α-cristobalite SiO2(101) with 4.9 single silanols per nm², N atom (in C4H12NO3Si; bonded to 2 C and Si; accepting an H bond from O) of the adsorbed product of the step O-SiMe2(NMe2)* + O3 → O-SiMe(NMe2)(OOOMe)* (earlier: SiMe2(NMe2)2 binds at O-H and loses NMe2 as HNMe2), coverage 0.61 per nm² by r2SCAN on r2SCAN+rVV10 geometries (remark: the product may have lower forms) => initial-state Bader charge of N (no core hole) -1.51 e, N Bader charge (core-hole state, incl. hole charge) -1.32 e, gain in QTAIM electron population of the adsorbate due to the core hole (exaggerates the charge transfer) 0.13